According to r2SCAN, O2ScTeY (#11) has a mean Bader basin volume (Y) of 13.7 Å³, a mean Bader basin volume (Sc) of 9.9 Å³, a mean Bader basin volume (O) of 13.8 Å³ and a mean Bader basin volume (Te) of 42.5 Å³.
At the r2SCAN+rVV10 level, Cs2NaAs7 (P21/c) shows an electrons per atom (filled shells, Cs 5p) of 6.0, a band centre from the valence band top (filled shells, Cs 5p) of -8.90 eV, an electrons per atom (filled shells, As 4s) of 1.7, a band centre from the valence band top (filled shells, As 4s) of -10.18 eV, an electrons per atom (filled shells, As 4p) of 3.5 and a band centre from the valence band top (filled shells, As 4p) of -2.53 eV.